Calculated properties

| Compound | Symmetry | Method | Volume [Å3/atom] |
|---|---|---|---|
| Zn2As2O7 | C2/c, No. 15 | r²SCAN | 12.4 |
| Zr7Nb2N10 | P63/mmc, No. 194 | GGA-PBEsol | 11.6 |